DFT results

interstitial H in amorphous InGaZnO4 of low density (4.75 g/cm³), 168-atom sample no. 4 by r2SCAN + transition-state theory (remark: a learned potential made the glass; the activation energy is too high, to judge by measurements) => log10 of the defect's diffusivity in cm²/s (charge +1, at 100 °C) -15.8, log10 of the defect's diffusivity in cm²/s (charge +1, at 200 °C) -12.8, log10 of the defect's diffusivity in cm²/s (charge +1, at 300 °C) -10.9, log10 of the defect's diffusivity in cm²/s (charge +1, at 400 °C) -9.5